Calculated properties

Within DFT-PBEsol, rhombohedral TiBaO₃ (under 10 GPa pressure) (remark: doubtful: two programs disagree under PBEsol) is found to have a frequency of the lowest Γ-point optical mode (negative values denote imaginary frequencies) of 71.34 cm^-1.
intermetallic Mg₂Y₃Al in P3̄m1, no. 164 was studied in DFT-PBEsol, where its frequency of the lowest Γ-point optical mode (negative values denote imaginary frequencies) equals 93.43 cm^-1, its basal-plane resistivity due to electron-phonon scattering at 300 K equals 52.97 μΩ·cm, its c-axis resistivity due to electron-phonon scattering at 300 K equals 55.07 μΩ·cm, its λep equals 0.411 and its electron mean free path at 300 K equals 3.314 nm.
Within AM05, pyrite-type GeN₂ is found to have a frequency of the lowest Γ-point optical mode (negative values denote imaginary frequencies) of 217.1 cm^-1, a direction-averaged optical dielectric constant of 7.374, an isotropically averaged refractive index n(λ → ∞) of 2.716 and a birefringence (ne − no) of 0.000.
Within DFT-r2SCAN, Hg₃CdS₃Te in Pmn2₁, no. 31 is found to have a frequency of the lowest Γ-point optical mode (negative values denote imaginary frequencies) of 17.19 cm^-1.
Co₂Si (cobalt silicide) in Fm3̄m, no. 225 was studied in DFT-PBEsol, where its frequency of the lowest Γ-point optical mode (negative values denote imaginary frequencies) equals 245.9 cm^-1.
MgPt3Ag2 in P-3m1 was studied in DFT-r2SCAN, where its frequency of the lowest Γ-point optical mode (negative values denote imaginary frequencies) equals 62.23 cm^-1.
In3P2As in Pmn21 was studied in GFN1-xTB (tight binding), where its frequency of the lowest Γ-point optical mode (negative values denote imaginary frequencies) equals 22.89 cm^-1.
Within HISS+SOC, NaCdIrH₆ (sodium cadmium iridium hydride) in F4̄3m, no. 216 (under 5 GPa pressure) is found to have a frequency of the lowest Γ-point optical mode (negative values denote imaginary frequencies) of 91.52 cm^-1.
intermetallic ScTiAu₂ in Pmma, no. 51 was studied in SevenNet-l3i5 (machine-learned potential), where its frequency of the lowest Γ-point optical mode (negative values denote imaginary frequencies) equals 42.56 cm^-1.
Within DFT-PBEsol, wolframite-type InVO4 in P2/c (-1.5% biaxial strain in the (001) plane) is found to have a frequency of the lowest Γ-point optical mode (negative values denote imaginary frequencies) of 81.60 cm^-1, a direction-averaged optical dielectric constant of 6.968 and an isotropically averaged refractive index n(λ → ∞) of 2.640.
Mg₃Hg₂O₅ (magnesium mercury oxide) in C2/m, no. 12 was studied in PET-OMat-S (machine-learned potential), where its frequency of the lowest Γ-point optical mode (negative values denote imaginary frequencies) equals -130.1 cm^-1.
Zr₆ScGa₂O₃ (zirconium scandium gallium oxide) in C2/m, no. 12 was studied in MACE-MPA-0 (machine-learned potential), where its frequency of the lowest Γ-point optical mode (negative values denote imaginary frequencies) equals 76.72 cm^-1.